DFT results

At the ωB97X-D3(BJ) level, gaseous InBr3(PMe3) (name: tribromo(trimethylphosphine)indium) shows an In–Br distance (center to ligand) of 2.470 Å, a distance between the indium and phosphorus atoms of 2.534 Å, a bond angle ∠(Br–In–Br) of 116 ° and a bond angle ∠(Br–In–P) of 101 °. At the PBE0-D3(BJ) level, gaseous InBr3(NCMe) (NCMe: acetonitrile) shows a r(In-Br) between the central atom and the ligand of 2.466 Å, a r(In-N) between the central atom and the ligand of 2.304 Å, an IAO net atomic charge on the central indium atom of 0.80 e and a q(In) of the central atom from Bader analysis of 1.53 e. According to ωB97X-D3(BJ), gaseous InBr (name: indium monobromide) has a distance between the indium and bromine atoms of 2.530 Å. At the PBE0-D3(BJ) level, gaseous InBr3(NH2Me) shows a r(In-Br) between the central atom and the ligand of 2.474 Å, a r(In-N) between the central atom and the ligand of 2.282 Å, an IAO net atomic charge on the central indium atom of 0.78 e and a q(In) of the central atom from Bader analysis of 1.49 e.